According to rev-vdW-DF2, CH₂C(O)CHCO(ads) on Ru(101̄1) has a net Bader charge on the adsorbate of -1.29 e, a work function change on adsorption (one adsorbate per 0.93 nm²) of -0.48 eV and a highest harmonic wavenumber of the adsorbate of 3084 cm-1.